DFT results

Crystal & Symmetry & System & Method & Result \\
\hline
potassium lithium manganese oxide KLiMnO₂ & C2/m, monoclinic & ferromagnetic & hybrid DFT (HSE06) & mean electron mass 0.44 electron masses \\
Ge₆SSe₂Te₃ & C2/m, monoclinic & - & DFT (PBEsol) & energy of formation -0.15 eV per atom \\
TaNiGa & F-43m & - & rSCAN & computed smallest direct gap 0.458 eV \\
Ni-Ag-Cu compound Ni₂AgCu₅ & Pmm2, orthorhombic & uniaxially strained by -3% along [100] & HISS & volume 12.1 Å³ per atom \\
PbSi7C2 & Imm2 & - & PET-OMat-S (machine-learned potential) & bulk modulus 93 GPa \\
Cu2MgI4 & Cmmm & - & hybrid DFT (HSE06) & computed band gap 1.07 eV \\
Sc-Mn-Cu-Pb compound Sc₂MnCuPb₄ & Amm2, orthorhombic & - & DFT (PBEsol) & net moment 0.37 μB per atom \\
magnesium fluorotitanate (MgTiF₆) & P-31c, trigonal & uniaxially strained by +3% along [0001] & DFT (PBEsol) & volume 12.7 Å³ per atom \\
titanium tin arsenide Ti₆Sn₂As & P-62m, hexagonal & - & HSEsol & volume 17.2 Å³ per atom \\
Cd-Hf-Rh-Zn compound CdHfRh₄Zn₂ & P4/mmm, tetragonal & - & DFT (LDA) & density of states within about 0.2 eV of the Fermi level 0.385 states/eV per atom \\
C₅H₆O₂ & P2₁/c, monoclinic & pressurized to 3 GPa & DFT (LDA) & computed smallest direct gap 2.561 eV \\
Ca2B2SiO7 & P-421m & - & DFT (LDA) & computed band gap 5.75 eV \\